Relaxed structures from a DFT study of Ni at the coincidence interface of Mo(110) with N-terminated TiN(111)

They can include metastable forms and reference structures, such as a clean host or a free molecule. Learned potentials proposed many of the starting structures, and made any amorphous part.

A periodic cell (Mo82N52NiTi39), relaxed in r2SCAN with the first 40 atoms held:
174
Lattice="7.2762 2.5725 0 -1.819 12.8626 0 -0.2757 -3.5504 21.373" pbc="T T T"
Ti 0.015 -1.74 17.378
Ti 2.944 -1.738 17.407
Ti 1.447 0.794 17.412
Ti 4.363 0.821 17.388
Ti 2.827 3.326 17.446
Ti 5.783 3.336 17.439
Ti 4.052 11.103 17.44
Ti -0.108 3.313 17.484
Ti 4.223 5.902 17.507
Ti -0.28 8.522 17.497
Ti 1.272 5.947 17.57
Ti 2.655 8.497 17.606
Ti 5.615 8.504 17.551
N -0.018 -0.075 18.58
N 2.939 -0.001 18.638
N 1.364 2.379 18.619
N 4.292 2.438 18.578
N 1.493 -2.5 18.743
N 5.896 0.07 18.739
N 2.763 4.922 18.721
N 5.657 4.893 18.734
N -0.099 4.889 18.769
N 4.308 7.502 18.804
N 2.532 10.395 18.79
N 5.403 10.395 18.83
N 1.118 7.726 18.938
Mo 1.327 3.854 20.045
Mo 0.167 -1.526 20.117
Mo 2.932 -1.48 20.129
Mo 4.039 3.883 20.07
Mo 5.771 6.43 20.092
Mo 2.882 6.502 20.074
Mo -0.609 1.146 20.228
Mo 2.06 1.147 20.243
Mo 4.737 1.131 20.185
Mo -0.511 8.806 20.2
Mo 3.935 11.397 20.162
Mo 0.17 6.25 20.304
Mo 4.79 8.903 20.287
Mo 2.164 9.014 20.381
Mo 1.471 3.442 1.01
Mo 4.184 3.446 1.039
Mo 6.004 6.034 0.973
Mo 0.536 6.056 1.011
Mo 3.258 6.055 0.972
Mo 2.371 8.62 1.022
Mo 5.084 8.637 1.018
Mo 2.346 0.887 1.084
Mo 6.907 3.442 1.054
Mo -0.374 8.593 1.103
Mo -1.286 11.187 1.121
Mo 1.448 11.167 1.131
Mo 4.181 11.161 1.113
Mo 3.271 13.774 1.153
Mo 0.518 2.182 3.278
Mo 3.235 2.181 3.299
Mo 5.973 2.179 3.312
Mo -0.355 4.747 3.258
Mo 2.369 4.745 3.271
Mo 5.074 4.747 3.281
Mo 1.479 7.313 3.283
Mo 4.202 7.318 3.264
Mo 0.533 9.887 3.334
Mo 3.28 9.883 3.312
Mo 6.015 9.88 3.3
Mo -0.396 12.468 3.324
Mo 2.342 12.459 3.324
Mo 5.081 12.457 3.338
Mo 2.344 0.883 5.523
Mo 4.208 3.438 5.53
Mo 1.454 3.468 5.494
Mo 6.896 3.463 5.54
Mo 0.555 6.032 5.501
Mo 3.287 6.027 5.513
Mo 6.011 6.032 5.507
Mo -0.367 8.592 5.52
Mo 2.365 8.597 5.51
Mo 5.098 8.601 5.504
Mo 1.428 11.162 5.527
Mo 4.169 11.167 5.528
Mo 3.229 13.724 5.502
Mo -1.334 11.179 5.551
Mo 1.372 -0.432 7.739
Ni 5.949 2.022 7.675
Mo 0.558 2.164 7.73
Mo 3.245 2.165 7.715
Mo -0.302 4.779 7.718
Mo 2.434 4.782 7.715
Mo 1.509 7.329 7.744
Mo 4.242 7.357 7.721
Mo 2.317 12.452 7.75
Mo 5.158 4.739 7.772
Mo -1.234 7.309 7.754
Mo 0.516 9.876 7.762
Mo 3.279 9.867 7.763
Mo 5.05 12.414 7.756
Mo 4.55 0.796 10.038
Mo 5.808 3.312 9.972
Mo 4.157 5.885 10.049
Mo 2.67 8.445 10.04
Mo 5.567 8.443 10.041
Mo -0.209 8.465 10.034
Mo 4.176 11.043 10.02
Mo -1.605 11.106 9.984
Mo 1.308 11.051 10.007
Mo 1.568 0.759 10.068
Mo -0.141 3.31 10.069
Mo 2.846 3.321 10.059
Mo 1.208 5.876 10.051
N 3.041 -0.056 11.284
N 0.044 -0.027 11.273
N 1.372 2.54 11.313
N 4.356 2.549 11.291
N -0.222 5.063 11.347
N 2.72 5.085 11.334
N 5.675 5.062 11.305
N 1.228 7.605 11.343
N 4.139 7.616 11.346
N -0.214 10.214 11.293
N 2.704 10.182 11.32
N 5.604 10.177 11.328
N 4.165 12.786 11.28
Ti 1.522 -0.92 12.512
Ti -0.068 1.674 12.531
Ti 2.886 1.68 12.534
Ti 5.855 1.656 12.509
Ti 2.633 11.93 12.516
Ti 1.313 4.233 12.585
Ti 4.267 4.237 12.565
Ti -0.205 6.773 12.609
Ti 2.724 6.78 12.61
Ti 5.651 6.778 12.6
Ti -1.71 9.343 12.552
Ti 1.22 9.344 12.582
Ti 4.147 9.34 12.599
N 0.063 -1.791 13.722
N 1.452 0.786 13.712
N 4.398 0.787 13.71
N 5.777 3.358 13.728
N 1.178 11.064 13.746
N -0.124 3.361 13.778
N 2.825 3.363 13.755
N 1.269 5.931 13.809
N 4.207 5.933 13.798
N -0.238 8.486 13.789
N 2.686 8.488 13.807
N 5.613 8.494 13.809
N 4.107 11.059 13.767
Ti 0.005 -0.076 14.969
Ti 2.95 -0.086 14.975
Ti 5.877 -0.088 14.99
Ti 1.377 2.479 14.977
Ti 4.333 2.494 14.978
Ti 2.763 5.051 15.028
Ti 5.707 5.053 15.001
Ti -0.289 10.201 15.013
Ti 2.652 10.197 15.045
Ti -0.175 5.051 15.065
Ti 1.237 7.63 15.092
Ti 4.164 7.632 15.088
Ti 5.59 10.205 15.069
N 1.483 -0.924 16.18
N 4.419 -0.924 16.211
N -0.067 1.632 16.206
N 2.879 1.639 16.179
N 5.821 1.647 16.171
N 4.267 4.202 16.236
N -1.742 9.358 16.246
N 1.317 4.205 16.28
N -0.21 6.77 16.337
N 2.72 6.772 16.339
N 5.659 6.77 16.304
N 4.124 9.343 16.332
N 1.201 9.35 16.297

A periodic cell (Mo82N52NiTi39), relaxed in r2SCAN with the first 40 atoms held:
174
Lattice="7.2762 2.5725 0 -1.819 12.8626 0 -0.2757 -3.5504 21.373" pbc="T T T"
Ti 0.015 -1.74 17.378
Ti 2.944 -1.738 17.407
Ti 1.447 0.794 17.412
Ti 4.363 0.821 17.388
Ti 2.827 3.326 17.446
Ti 5.783 3.336 17.439
Ti 4.052 11.103 17.44
Ti -0.108 3.313 17.484
Ti 4.223 5.902 17.507
Ti -0.28 8.522 17.497
Ti 1.272 5.947 17.57
Ti 2.655 8.497 17.606
Ti 5.615 8.504 17.551
N -0.018 -0.075 18.58
N 2.939 -0.001 18.638
N 1.364 2.379 18.619
N 4.292 2.438 18.578
N 1.493 -2.5 18.743
N 5.896 0.07 18.739
N 2.763 4.922 18.721
N 5.657 4.893 18.734
N -0.099 4.889 18.769
N 4.308 7.502 18.804
N 2.532 10.395 18.79
N 5.403 10.395 18.83
N 1.118 7.726 18.938
Mo 1.327 3.854 20.045
Mo 0.167 -1.526 20.117
Mo 2.932 -1.48 20.129
Mo 4.039 3.883 20.07
Mo 5.771 6.43 20.092
Mo 2.882 6.502 20.074
Mo -0.609 1.146 20.228
Mo 2.06 1.147 20.243
Mo 4.737 1.131 20.185
Mo -0.511 8.806 20.2
Mo 3.935 11.397 20.162
Mo 0.17 6.25 20.304
Mo 4.79 8.903 20.287
Mo 2.164 9.014 20.381
Mo 1.479 3.44 1.013
Mo 4.192 3.447 1.039
Mo 6.01 6.035 0.97
Mo 0.541 6.057 1.007
Mo 3.264 6.055 0.974
Mo 2.381 8.62 1.02
Mo 5.089 8.64 1.019
Mo 2.352 0.889 1.085
Mo 6.915 3.444 1.051
Mo -0.367 8.594 1.104
Mo -1.276 11.188 1.124
Mo 1.457 11.167 1.128
Mo 4.188 11.162 1.113
Mo 3.28 13.773 1.151
Mo 0.53 2.18 3.288
Mo 3.257 2.184 3.295
Mo 5.989 2.183 3.308
Mo 5.096 4.746 3.285
Mo -0.34 4.75 3.259
Mo 2.376 4.754 3.257
Mo 1.49 7.316 3.285
Mo 4.218 7.321 3.263
Mo 0.559 9.883 3.322
Mo 3.286 9.889 3.319
Mo 6.029 9.883 3.3
Mo -0.376 12.463 3.316
Mo 2.356 12.467 3.335
Mo 5.095 12.454 3.332
Mo -0.321 0.863 5.545
Mo 2.37 0.893 5.533
Mo 1.476 3.466 5.498
Mo 4.201 3.473 5.492
Mo 0.571 6.036 5.5
Mo 3.302 6.038 5.506
Mo 6.033 6.032 5.513
Mo -0.349 8.603 5.528
Mo 2.387 8.598 5.509
Mo 5.116 8.604 5.502
Mo -1.291 11.154 5.502
Mo 4.187 11.166 5.527
Mo 3.277 13.742 5.528
Mo 1.423 11.18 5.551
Ni 1.432 -0.52 7.661
Mo 3.265 2.131 7.701
Mo 5.976 2.155 7.717
Mo -0.278 4.801 7.711
Mo 2.452 4.787 7.718
Mo 5.172 4.775 7.733
Mo 1.533 7.334 7.739
Mo 4.268 7.348 7.731
Mo 0.607 2.164 7.776
Mo -1.219 7.316 7.757
Mo 0.553 9.857 7.767
Mo 3.3 9.889 7.762
Mo 2.315 12.425 7.751
Mo 5.089 12.465 7.761
Mo 1.502 0.729 9.973
Mo 4.522 0.78 10.046
Mo 1.204 5.88 10.046
Mo 5.564 8.442 10.041
Mo -0.221 8.467 10.025
Mo 2.675 8.457 10.037
Mo 4.191 11.038 10.013
Mo -1.629 11.088 10.025
Mo 1.28 11.09 10.002
Mo -0.173 3.316 10.05
Mo 2.819 3.313 10.057
Mo 5.823 3.326 10.079
Mo 4.141 5.882 10.06
N 0.047 -0.032 11.293
N 2.998 -0.032 11.27
N 1.354 2.497 11.287
N 4.325 2.541 11.299
N -0.225 5.06 11.344
N 2.706 5.076 11.338
N 5.658 5.104 11.328
N 1.226 7.611 11.336
N 4.133 7.619 11.347
N -0.209 10.201 11.297
N 2.687 10.202 11.304
N 5.602 10.178 11.328
N 4.146 12.791 11.291
Ti 1.512 -0.923 12.514
Ti 2.875 1.675 12.517
Ti 5.83 1.665 12.516
Ti -1.723 9.351 12.541
Ti 2.63 11.928 12.527
Ti -0.072 1.679 12.551
Ti 1.306 4.222 12.58
Ti 4.249 4.242 12.571
Ti -0.21 6.772 12.607
Ti 2.714 6.784 12.608
Ti 5.643 6.788 12.605
Ti 1.214 9.343 12.578
Ti 4.139 9.349 12.595
N 0.054 -1.791 13.723
N 1.443 0.786 13.717
N 4.388 0.787 13.711
N 5.767 3.36 13.731
N 1.17 11.067 13.742
N -0.13 3.365 13.781
N 2.814 3.36 13.755
N 1.263 5.931 13.805
N 4.199 5.934 13.801
N -0.245 8.487 13.786
N 2.68 8.489 13.805
N 5.607 8.499 13.81
N 4.102 11.06 13.767
Ti -0.003 -0.076 14.973
Ti 2.942 -0.084 14.976
Ti 5.874 -0.092 14.991
Ti 1.371 2.482 14.982
Ti 4.325 2.494 14.977
Ti 2.754 5.052 15.027
Ti 5.703 5.053 15.001
Ti -0.288 10.202 15.014
Ti 2.644 10.199 15.039
Ti -0.179 5.053 15.065
Ti 1.236 7.632 15.099
Ti 4.159 7.635 15.086
Ti 5.584 10.203 15.068
N 1.48 -0.924 16.181
N 4.416 -0.924 16.211
N -0.071 1.632 16.207
N 2.875 1.64 16.18
N 5.817 1.646 16.173
N 4.264 4.203 16.237
N -1.743 9.359 16.245
N 1.315 4.206 16.281
N -0.213 6.772 16.335
N 2.72 6.772 16.339
N 5.656 6.771 16.305
N 4.12 9.345 16.332
N 1.2 9.35 16.297

A periodic cell (Mo82N52NiTi39), relaxed in r2SCAN with the first 40 atoms held:
174
Lattice="7.2762 2.5725 0 -1.819 12.8626 0 -0.2757 -3.5504 21.373" pbc="T T T"
Ti 0.015 -1.74 17.378
Ti 2.944 -1.738 17.407
Ti 1.447 0.794 17.412
Ti 4.363 0.821 17.388
Ti 2.827 3.326 17.446
Ti 5.783 3.336 17.439
Ti 4.052 11.103 17.44
Ti -0.108 3.313 17.484
Ti 4.223 5.902 17.507
Ti -0.28 8.522 17.497
Ti 1.272 5.947 17.57
Ti 2.655 8.497 17.606
Ti 5.615 8.504 17.551
N -0.018 -0.075 18.58
N 2.939 -0.001 18.638
N 1.364 2.379 18.619
N 4.292 2.438 18.578
N 1.493 -2.5 18.743
N 5.896 0.07 18.739
N 2.763 4.922 18.721
N 5.657 4.893 18.734
N -0.099 4.889 18.769
N 4.308 7.502 18.804
N 2.532 10.395 18.79
N 5.403 10.395 18.83
N 1.118 7.726 18.938
Mo 1.327 3.854 20.045
Mo 0.167 -1.526 20.117
Mo 2.932 -1.48 20.129
Mo 4.039 3.883 20.07
Mo 5.771 6.43 20.092
Mo 2.882 6.502 20.074
Mo -0.609 1.146 20.228
Mo 2.06 1.147 20.243
Mo 4.737 1.131 20.185
Mo -0.511 8.806 20.2
Mo 3.935 11.397 20.162
Mo 0.17 6.25 20.304
Mo 4.79 8.903 20.287
Mo 2.164 9.014 20.381
Mo 1.458 3.442 1.01
Mo 4.171 3.445 1.04
Mo 5.99 6.037 0.969
Mo 0.525 6.058 1.008
Mo 3.243 6.055 0.974
Mo 2.36 8.619 1.023
Mo 5.071 8.638 1.02
Mo 2.33 0.89 1.084
Mo 6.895 3.441 1.052
Mo -0.392 8.595 1.106
Mo -1.301 11.187 1.122
Mo 1.435 11.169 1.132
Mo 4.167 11.161 1.112
Mo 3.256 13.774 1.15
Mo 0.483 2.179 3.279
Mo 3.208 2.177 3.301
Mo 5.94 2.184 3.318
Mo -0.374 4.739 3.269
Mo 2.336 4.745 3.267
Mo 5.047 4.748 3.268
Mo 1.452 7.312 3.285
Mo 4.175 7.315 3.262
Mo 0.517 9.88 3.327
Mo 3.255 9.88 3.313
Mo 5.992 9.877 3.297
Mo -0.42 12.458 3.311
Mo 2.316 12.46 3.331
Mo 5.046 12.462 3.35
Mo 2.279 0.865 5.497
Mo 1.444 3.433 5.531
Mo 4.129 3.465 5.531
Mo 6.854 3.455 5.513
Mo 0.522 6.021 5.507
Mo 3.249 6.026 5.509
Mo 5.969 6.033 5.494
Mo -0.404 8.593 5.524
Mo 2.334 8.593 5.512
Mo 5.067 8.599 5.502
Mo -1.343 11.162 5.527
Mo 1.395 11.162 5.528
Mo 4.136 11.159 5.524
Mo 4.988 0.89 5.553
Mo 1.348 -0.412 7.738
Ni 3.163 2.026 7.673
Mo 5.869 2.146 7.728
Mo 0.478 2.18 7.726
Mo 5.071 4.743 7.737
Mo -0.341 4.777 7.708
Mo 1.464 7.341 7.734
Mo 4.199 7.334 7.727
Mo 2.254 12.407 7.745
Mo 2.386 4.742 7.758
Mo -1.275 7.309 7.757
Mo 0.482 9.855 7.767
Mo 3.252 9.863 7.763
Mo 4.994 12.439 7.76
Mo 1.625 0.786 10.046
Mo 4.601 0.827 9.975
Mo 2.864 3.324 9.98
Mo 1.233 5.874 10.047
Mo 2.674 8.44 10.04
Mo 5.573 8.438 10.043
Mo -0.213 8.452 10.037
Mo 4.184 11.043 10.031
Mo -1.582 11.056 10.005
Mo 1.292 11.052 10.017
Mo -0.099 3.321 10.057
Mo 5.909 3.315 10.078
Mo 4.205 5.872 10.073
N 3.078 -0.06 11.268
N 0.117 -0.047 11.283
N 1.411 2.549 11.296
N 4.379 2.548 11.278
N -0.204 5.07 11.341
N 2.743 5.057 11.32
N 5.715 5.103 11.325
N 1.235 7.604 11.345
N -0.19 10.193 11.314
N 2.707 10.179 11.32
N 5.608 10.17 11.334
N 4.161 12.797 11.283
N 4.145 7.62 11.351
Ti 1.536 -0.919 12.508
Ti 2.922 1.671 12.515
Ti 5.87 1.661 12.508
Ti 4.276 4.239 12.546
Ti 2.653 11.924 12.525
Ti -0.044 1.681 12.552
Ti 1.338 4.226 12.576
Ti -0.193 6.769 12.611
Ti 2.734 6.775 12.611
Ti 5.665 6.79 12.601
Ti -1.697 9.34 12.558
Ti 1.233 9.337 12.59
Ti 4.155 9.341 12.6
N 0.076 -1.794 13.727
N 1.473 0.787 13.71
N 4.413 0.787 13.71
N 2.842 3.361 13.749
N 5.793 3.36 13.723
N 1.188 11.063 13.747
N -0.107 3.366 13.778
N 1.282 5.928 13.807
N 4.22 5.929 13.796
N -0.227 8.484 13.793
N 2.696 8.483 13.808
N 5.623 8.494 13.814
N 4.12 11.058 13.77
Ti 0.018 -0.077 14.97
Ti 2.957 -0.084 14.975
Ti 5.883 -0.09 14.993
Ti 1.392 2.479 14.977
Ti 4.348 2.496 14.973
Ti 2.772 5.051 15.028
Ti 5.721 5.05 14.997
Ti -0.278 10.2 15.018
Ti 2.66 10.199 15.043
Ti -0.163 5.05 15.066
Ti 1.245 7.627 15.096
Ti 4.172 7.631 15.088
Ti 5.594 10.204 15.065
N 1.49 -0.924 16.181
N 4.423 -0.924 16.212
N -0.06 1.632 16.206
N 2.887 1.641 16.177
N 5.828 1.647 16.171
N 4.273 4.202 16.234
N -1.737 9.359 16.246
N 1.324 4.204 16.279
N -0.208 6.77 16.337
N 2.725 6.771 16.339
N 5.664 6.769 16.304
N 1.207 9.348 16.299
N 4.128 9.342 16.335

A periodic cell (Mo82N52NiTi39), relaxed in r2SCAN with the first 40 atoms held:
174
Lattice="7.2762 2.5725 0 -1.819 12.8626 0 -0.2757 -3.5504 21.373" pbc="T T T"
Ti 0.015 -1.74 17.378
Ti 2.944 -1.738 17.407
Ti 1.447 0.794 17.412
Ti 4.363 0.821 17.388
Ti 2.827 3.326 17.446
Ti 5.783 3.336 17.439
Ti 4.052 11.103 17.44
Ti -0.108 3.313 17.484
Ti 4.223 5.902 17.507
Ti -0.28 8.522 17.497
Ti 1.272 5.947 17.57
Ti 2.655 8.497 17.606
Ti 5.615 8.504 17.551
N -0.018 -0.075 18.58
N 2.939 -0.001 18.638
N 1.364 2.379 18.619
N 4.292 2.438 18.578
N 1.493 -2.5 18.743
N 5.896 0.07 18.739
N 2.763 4.922 18.721
N 5.657 4.893 18.734
N -0.099 4.889 18.769
N 4.308 7.502 18.804
N 2.532 10.395 18.79
N 5.403 10.395 18.83
N 1.118 7.726 18.938
Mo 1.327 3.854 20.045
Mo 0.167 -1.526 20.117
Mo 2.932 -1.48 20.129
Mo 4.039 3.883 20.07
Mo 5.771 6.43 20.092
Mo 2.882 6.502 20.074
Mo -0.609 1.146 20.228
Mo 2.06 1.147 20.243
Mo 4.737 1.131 20.185
Mo -0.511 8.806 20.2
Mo 3.935 11.397 20.162
Mo 0.17 6.25 20.304
Mo 4.79 8.903 20.287
Mo 2.164 9.014 20.381
Mo 1.464 3.448 1.011
Mo 4.179 3.454 1.04
Mo 5.998 6.043 0.971
Mo 0.53 6.064 1.012
Mo 3.25 6.062 0.975
Mo 2.369 8.624 1.022
Mo 5.078 8.641 1.022
Mo 2.337 0.897 1.081
Mo 6.9 3.452 1.051
Mo -0.378 8.597 1.107
Mo -1.288 11.191 1.121
Mo 1.444 11.172 1.129
Mo 4.175 11.165 1.114
Mo 3.266 13.78 1.149
Mo 0.499 2.205 3.294
Mo 3.229 2.197 3.299
Mo 5.967 2.193 3.303
Mo -0.363 4.761 3.266
Mo 2.351 4.766 3.255
Mo 5.063 4.771 3.277
Mo 1.47 7.319 3.296
Mo 4.195 7.33 3.27
Mo 0.54 9.88 3.332
Mo 3.271 9.887 3.312
Mo 6.006 9.889 3.297
Mo -0.401 12.474 3.31
Mo 2.331 12.471 3.326
Mo 5.075 12.461 3.338
Mo 2.331 0.9 5.51
Mo 1.447 3.499 5.503
Mo 4.17 3.494 5.484
Mo 6.887 3.486 5.506
Mo 0.544 6.041 5.517
Mo 3.279 6.056 5.536
Mo -0.39 8.595 5.531
Mo 2.375 8.592 5.539
Mo 5.085 8.611 5.513
Mo -1.313 11.172 5.51
Mo 1.414 11.169 5.517
Mo 4.149 11.17 5.521
Mo 3.24 13.744 5.51
Mo 5.972 6.082 5.554
Mo 1.356 -0.432 7.724
Mo 5.935 2.146 7.699
Mo 0.577 2.231 7.739
Mo 3.249 2.189 7.699
Mo -0.297 4.806 7.739
Mo 2.49 4.866 7.73
Mo 1.483 7.349 7.748
Mo 2.26 12.432 7.748
Mo 5.175 4.815 7.767
Ni 4.209 7.435 7.838
Mo 0.475 9.847 7.765
Mo 5.955 9.832 7.759
Mo 3.213 9.881 7.754
Mo 5.005 12.418 7.759
Mo 4.566 0.775 10.038
Mo 4.184 5.887 10.012
Mo -0.226 8.446 10.024
Mo 2.698 8.427 9.986
Mo 5.588 8.435 10.042
Mo -1.597 11.05 10.009
Mo 4.186 11.014 10.018
Mo 1.284 11.054 10.026
Mo 1.602 0.755 10.055
Mo -0.152 3.318 10.071
Mo 2.826 3.295 10.055
Mo 5.861 3.301 10.057
Mo 1.256 5.88 10.055
N 3.049 -0.066 11.287
N 0.077 -0.049 11.278
N 1.371 2.529 11.32
N 4.355 2.544 11.286
N -0.207 5.063 11.344
N 2.758 5.077 11.324
N 5.668 5.094 11.319
N 1.245 7.615 11.325
N 4.139 7.617 11.346
N -0.201 10.181 11.306
N 2.701 10.154 11.305
N 5.606 10.159 11.33
N 4.17 12.769 11.286
Ti 1.522 -0.924 12.513
Ti 5.852 1.65 12.502
Ti 2.901 1.673 12.518
Ti 2.645 11.915 12.524
Ti -0.057 1.674 12.553
Ti 1.321 4.232 12.584
Ti 4.263 4.244 12.571
Ti -0.199 6.766 12.606
Ti 2.73 6.783 12.6
Ti 5.649 6.788 12.589
Ti -1.7 9.335 12.565
Ti 1.227 9.335 12.583
Ti 4.15 9.329 12.592
N 0.067 -1.799 13.725
N 1.458 0.781 13.714
N 4.402 0.781 13.713
N 5.782 3.353 13.725
N 1.183 11.058 13.745
N -0.117 3.362 13.777
N 2.829 3.356 13.751
N 1.277 5.928 13.806
N 4.213 5.933 13.799
N -0.231 8.478 13.791
N 2.692 8.484 13.807
N 5.62 8.492 13.81
N 4.112 11.052 13.768
Ti 0.006 -0.083 14.971
Ti 2.952 -0.091 14.974
Ti 5.878 -0.093 14.996
Ti 1.385 2.477 14.979
Ti 4.339 2.495 14.976
Ti 2.766 5.049 15.027
Ti 5.715 5.051 15.001
Ti -0.281 10.194 15.015
Ti 2.657 10.193 15.048
Ti -0.17 5.046 15.061
Ti 1.239 7.624 15.092
Ti 4.169 7.627 15.087
Ti 5.592 10.2 15.064
N 1.484 -0.926 16.181
N 4.419 -0.926 16.21
N -0.064 1.63 16.205
N 2.883 1.637 16.179
N 5.822 1.644 16.173
N 4.27 4.202 16.235
N -1.739 9.356 16.246
N 1.32 4.204 16.279
N -0.209 6.768 16.336
N 2.722 6.771 16.339
N 5.661 6.769 16.305
N 1.205 9.346 16.298
N 4.126 9.34 16.333

A periodic cell (Mo82N52NiTi39), relaxed in r2SCAN with the first 40 atoms held:
174
Lattice="7.2762 2.5725 0 -1.819 12.8626 0 -0.2757 -3.5504 21.373" pbc="T T T"
Ti 0.015 -1.74 17.378
Ti 2.944 -1.738 17.407
Ti 1.447 0.794 17.412
Ti 4.363 0.821 17.388
Ti 2.827 3.326 17.446
Ti 5.783 3.336 17.439
Ti 4.052 11.103 17.44
Ti -0.108 3.313 17.484
Ti 4.223 5.902 17.507
Ti -0.28 8.522 17.497
Ti 1.272 5.947 17.57
Ti 2.655 8.497 17.606
Ti 5.615 8.504 17.551
N -0.018 -0.075 18.58
N 2.939 -0.001 18.638
N 1.364 2.379 18.619
N 4.292 2.438 18.578
N 1.493 -2.5 18.743
N 5.896 0.07 18.739
N 2.763 4.922 18.721
N 5.657 4.893 18.734
N -0.099 4.889 18.769
N 4.308 7.502 18.804
N 2.532 10.395 18.79
N 5.403 10.395 18.83
N 1.118 7.726 18.938
Mo 1.327 3.854 20.045
Mo 0.167 -1.526 20.117
Mo 2.932 -1.48 20.129
Mo 4.039 3.883 20.07
Mo 5.771 6.43 20.092
Mo 2.882 6.502 20.074
Mo -0.609 1.146 20.228
Mo 2.06 1.147 20.243
Mo 4.737 1.131 20.185
Mo -0.511 8.806 20.2
Mo 3.935 11.397 20.162
Mo 0.17 6.25 20.304
Mo 4.79 8.903 20.287
Mo 2.164 9.014 20.381
Mo 1.473 3.448 1.012
Mo 4.185 3.451 1.038
Mo 6.005 6.042 0.974
Mo 0.538 6.06 1.011
Mo 3.258 6.061 0.976
Mo 2.378 8.622 1.024
Mo 5.087 8.642 1.019
Mo 2.344 0.897 1.082
Mo 6.909 3.45 1.052
Mo -0.372 8.595 1.105
Mo -1.28 11.192 1.121
Mo 1.455 11.17 1.131
Mo 4.185 11.164 1.111
Mo 3.271 13.78 1.149
Mo 0.522 2.203 3.289
Mo 3.237 2.203 3.311
Mo 5.984 2.196 3.305
Mo -0.345 4.761 3.264
Mo 2.368 4.767 3.264
Mo 5.078 4.765 3.269
Mo 1.484 7.323 3.283
Mo 4.21 7.324 3.277
Mo 0.552 9.883 3.325
Mo 3.292 9.882 3.322
Mo 6.021 9.885 3.299
Mo -0.383 12.473 3.308
Mo 2.349 12.471 3.324
Mo 5.087 12.465 3.335
Mo 2.358 0.904 5.516
Mo 1.437 3.518 5.547
Mo 4.196 3.498 5.49
Mo 6.917 3.484 5.494
Mo 0.563 6.047 5.51
Mo 3.297 6.046 5.522
Mo 6.029 6.06 5.544
Mo -0.367 8.602 5.522
Mo 2.372 8.595 5.522
Mo 5.131 8.598 5.531
Mo -1.286 11.168 5.51
Mo 1.437 11.17 5.517
Mo 4.171 11.17 5.52
Mo 3.26 13.749 5.512
Mo 1.397 -0.435 7.72
Mo 3.293 2.205 7.713
Mo 5.976 2.167 7.691
Mo 2.483 4.811 7.734
Mo 5.237 4.852 7.741
Mo -1.276 7.32 7.749
Mo 1.458 7.282 7.748
Mo 4.277 7.361 7.746
Mo 2.29 12.428 7.745
Mo 0.632 2.225 7.76
Ni -0.229 4.893 7.843
Mo 0.512 9.849 7.764
Mo 3.262 9.855 7.762
Mo 5.026 12.435 7.761
Mo 4.564 0.78 10.038
Mo -0.179 3.333 10.008
Mo 1.227 5.868 10.046
Mo -0.211 8.439 10.03
Mo 2.662 8.442 10.028
Mo 5.587 8.429 9.984
Mo 1.292 11.04 10.012
Mo 4.169 11.041 10.031
Mo -1.608 11.063 10.017
Mo 1.578 0.749 10.061
Mo 2.791 3.306 10.062
Mo 5.815 3.289 10.061
Mo 4.172 5.89 10.062
N 3.038 -0.068 11.28
N 0.054 -0.039 11.278
N 1.322 2.541 11.302
N 4.328 2.539 11.3
N -0.224 5.065 11.344
N 2.719 5.07 11.343
N 5.685 5.088 11.315
N 1.228 7.593 11.338
N 4.151 7.626 11.326
N -0.2 10.19 11.305
N 2.697 10.171 11.318
N 5.599 10.151 11.316
N 4.16 12.78 11.292
Ti 1.512 -0.928 12.509
Ti 2.886 1.672 12.527
Ti 5.842 1.656 12.504
Ti 2.633 11.923 12.527
Ti -0.073 1.677 12.551
Ti 1.301 4.231 12.575
Ti 4.255 4.241 12.572
Ti -0.205 6.76 12.603
Ti 2.722 6.776 12.606
Ti 5.65 6.788 12.595
Ti -1.708 9.332 12.554
Ti 1.224 9.336 12.588
Ti 4.148 9.337 12.592
N 0.06 -1.797 13.725
N 1.449 0.78 13.712
N 4.393 0.782 13.713
N 5.771 3.353 13.728
N 1.175 11.059 13.746
N -0.126 3.362 13.781
N 2.819 3.359 13.752
N 1.27 5.928 13.807
N 4.206 5.932 13.798
N -0.239 8.482 13.789
N 2.688 8.482 13.806
N 5.613 8.494 13.811
N 4.107 11.054 13.766
Ti 0.002 -0.077 14.971
Ti 2.944 -0.09 14.976
Ti 5.876 -0.095 14.992
Ti 1.376 2.478 14.979
Ti 4.333 2.492 14.977
Ti 2.76 5.048 15.025
Ti 5.704 5.051 14.999
Ti -0.286 10.197 15.02
Ti 2.653 10.193 15.042
Ti -0.176 5.048 15.065
Ti 1.236 7.626 15.091
Ti 4.161 7.628 15.085
Ti 5.588 10.201 15.069
N 1.481 -0.926 16.181
N 4.417 -0.926 16.211
N -0.069 1.631 16.206
N 2.878 1.638 16.178
N 5.82 1.643 16.173
N 4.266 4.201 16.236
N -1.742 9.357 16.244
N 1.316 4.204 16.28
N -0.211 6.769 16.337
N 2.72 6.77 16.338
N 5.658 6.769 16.305
N 1.203 9.348 16.298
N 4.123 9.341 16.333
